Simulation summary

When an antiparallel-stacked HfS2 bilayer (interlayer sliding, AbC AcB → AbC BaC) (ε_biaxial = +2%, registry given bottom first, anions in caps) is calculated with r2SCAN+rVV10 (remark: this method missed its lab check), the width of a shear domain wall (Frenkel-Kontorova model) is 4.84 nm. We ran rev-vdW-DF2 on an antiparallel-stacked PtS2 bilayer (interlayer sliding, AbC AcB → AbC BaC) (ε_biaxial = +2%, registry given bottom first, anions in caps) (remark: the same calculation in r2SCAN+rVV10 missed its lab check; sensitive to the choice of valence shells) and found that its width of a shear domain wall (Frenkel-Kontorova model) is 2.98 nm. We ran rev-vdW-DF2 on an α-In2Se3 bilayer whose upper layer (4-fold side down) shifts laterally from BcCaB to CaAbC over an AcBbA lower layer (4-fold side up) (ε_biaxial = -4%, registry given bottom first, anions in caps) (remark: the same calculation in r2SCAN+rVV10 missed its lab check; a layer's own planes slip at some shifts, so it may keep its form only by symmetry; sensitive to the choice of valence shells) and found that its width of a shear domain wall (Frenkel-Kontorova model) is 3.88 nm. When parallel-aligned bilayer H-MoTe2 during the sliding transition from AbA-BcB to AbA-CaC (vertical pressure P_z = 0.5 GPa, site labels in bottom-up order, uppercase anions) is calculated with optB86b-vdW (remark: the same calculation in r2SCAN+rVV10 missed its lab check; sensitive to the choice of valence shells), the width of a shear domain wall (Frenkel-Kontorova model) is 2.98 nm.